- La2AlSn [Amm2]: r2SCAN (remark: without LO-TO splitting) maximum zone-center phonon frequency (no LO-TO splitting) 244 cm⁻¹
- ordered Zr0.5Ti0.5Te2 [#10], +2.4% biaxial strain in the (100) plane, other dimensions held: rVV10 (remark: without LO-TO splitting) maximum zone-center phonon frequency (no LO-TO splitting) 216 cm⁻¹
- CNH6F [R3m], +0.5% biaxial strain in the (0001) plane: HSE06+D3 (remark: without LO-TO splitting) maximum zone-center phonon frequency (no LO-TO splitting) 3158 cm⁻¹
- ordered Sn0.375Ge0.25Si0.375 [#156]: HISS (remark: without LO-TO splitting) maximum zone-center phonon frequency (no LO-TO splitting) 395 cm⁻¹
- stannite Ag2CdGeSe4: PET-MAD-S 1.6 (machine-learned potential) (remark: without LO-TO splitting) maximum zone-center phonon frequency (no LO-TO splitting) 260 cm⁻¹
- NiAlGe [#216], at 16 GPa: r2SCAN (remark: without LO-TO splitting) maximum zone-center phonon frequency (no LO-TO splitting) 349 cm⁻¹
- ordered In0.5Ga0.5As [#8], +0.75% biaxial strain in the (001) plane: MACE-MPA-0 (machine-learned potential) (remark: without LO-TO splitting) maximum zone-center phonon frequency (no LO-TO splitting) 233 cm⁻¹
- Ti3PtS4Se2Te2 [#1], on the lattice of Sn3PtS4Se2Te2: rVV10 (remark: doubtful: a control may not isolate what it is meant to, or may not be quite as described; without LO-TO splitting) maximum zone-center phonon frequency (no LO-TO splitting) 376 cm⁻¹